Computed values

With PBEsol on HSE06 geometries, we obtain for the Mn-B pair (Mn(i)–B(Si)) in c-Si (charge 0, spin 2, about Cs symmetry, nucleus: Mn with 1 B at 2.25 Å and 9 Si at 2.41 to 2.81 Å, part of the defect and with the most spin) (remark: not checked against measurements) a ⁵⁵Mn quadrupole coupling constant C_Q of -22.7 MHz.